Cu2ZnSiTe2S2 (space group Fmm2, No. 42) was studied in r²SCAN, without spin-orbit coupling, over all directions, where its electron effective mass equals 0.32 m₀.

Within r²SCAN, without spin-orbit coupling, over all directions, CuMg2GaS4 (space group I-42m) is found to have an electron effective mass of 0.26 m₀.

PbB2Se4 (space group P21/c, No. 14) was studied in r²SCAN, without spin-orbit coupling, over all directions, where its electron effective mass equals 0.72 m₀.

Within r²SCAN+rVV10, without spin-orbit coupling, over all directions, BaSnS3 (space group Pnma, No. 62) is found to have an electron effective mass of 0.76 m₀.

Within HSE06 with spin-orbit coupling where it matters, over all directions, pyrochlore Sm2Ti2O7 (remark: without spin-orbit coupling) is found to have an electron effective mass of 1.12 m₀.

orthorhombic CaHfO3 was studied in HSE06 with spin-orbit coupling where it matters, over all directions, where its electron effective mass equals 0.90 m₀.

Within r²SCAN, without spin-orbit coupling, over all directions, 2H-CuScO2 (space group P63/mmc, No. 194) is found to have an electron effective mass of 1.16 m₀.

Ba4Lu6O13 (space group Iba2, No. 45) was studied in HSE06 with spin-orbit coupling where it matters, over all directions, where its electron effective mass equals 0.50 m₀.

Within HSE06 with spin-orbit coupling where it matters, over all directions, La2CrO6 (space group C2/c, No. 15) is found to have an electron effective mass of 4.48 m₀.

Within r²SCAN, over all directions, Bi2In4Se9 (space group P21/m, No. 11) is found to have an electron effective mass of 0.28 m₀.

LaYO2(O2) (space group Cm, No. 8) was studied in HSE06 with spin-orbit coupling where it matters, over all directions, where its electron effective mass equals 1.04 m₀.